DFT results

hybrid DFT (HSE06) predicts that the (010) MgF2 surface (space group Pbcn) (8.3 Å film) has a surface energy of 0.7 J/m2.

PET-OMat-S (machine-learned potential) predicts that the (101) Zn2La3Sr surface (space group P4/mmm) (10.9 Å film) has a surface energy of 0.6 J/m2.